Relaxed structures from a DFT study of the gas-phase abstraction Rh(EtCp)(cod) + CH3 → Rh(cyclo[C(CH2CH2)CHCHCHCH])(cod) + CH4; cod: 1,5-cyclooctadiene

They can include metastable forms and fragments. Learned potentials proposed many of the starting structures.

The reactants' complex (16 C, 24 H and 1 Rh atoms, doublet), relaxed in ωB97X-D3(BJ):
41
pbc="F F F"
Rh 0.574 -0.604 -0.422
C -1.577 -1.059 2.711
H -2.192 -0.646 3.526
H -1.965 -0.681 1.752
H -1.711 -2.153 2.718
C -0.108 -0.675 2.882
H 0.268 -1.062 3.847
H -0.01 0.421 2.939
C 0.787 -1.171 1.779
C 0.654 -2.358 1.024
H -0.145 -3.093 1.115
C 1.741 -2.419 0.078
H 1.912 -3.226 -0.634
C 2.597 -1.302 0.297
H 3.529 -1.085 -0.223
C 1.965 -0.495 1.291
H 2.34 0.451 1.683
C 0.218 -0.84 -2.486
H 0.887 -1.617 -2.872
C -0.904 -1.287 -1.74
H -1.012 -2.372 -1.623
C -2.2 -0.512 -1.578
H -2.784 -1.014 -0.789
H -2.812 -0.571 -2.498
C -1.955 0.947 -1.163
H -2.802 1.309 -0.559
H -1.916 1.607 -2.043
C -0.664 1.089 -0.358
H -0.796 1.383 0.69
C 0.585 1.418 -0.951
H 1.304 1.951 -0.317
C 0.808 1.621 -2.44
H 1.897 1.662 -2.603
H 0.408 2.599 -2.769
C 0.223 0.47 -3.27
H -0.801 0.704 -3.602
H 0.81 0.34 -4.193
C 0.711 3.06 2.699
H 1.641 2.828 3.222
H -0.218 3.163 3.262
H 0.713 3.217 1.619
